DFT results

Compound; Case; Functional; Remark; Result
the gas-phase ligand exchange MoOCl4 + SiH3N(CH3)2 → MoO(N(CH3)2)Cl3 + SiH3Cl; -; r2SCAN-D4//ωB97X-D3(BJ); not checked against measurements; ΔrH(298 K) -78.9 kJ mol⁻¹
Al-doped monoclinic HfO2 (P21/c) with 6.25% of cation sites doped, charge-compensating O vacancies on 1.56% of O sites and uncompensated O vacancies on a further 1.56%; no applied stress, one SQS realization with cell contents Hf30Al2O62; HSE06 on r2SCAN+rVV10 geometries; not checked against measurements; "highest occupied electronic level measured from that of the polar Pca2_1 structure, with energies lined up at the anions -0.43 eV; conduction band edge relative to that of the polar Pca21 phase, with levels aligned at the anions 0.11 eV"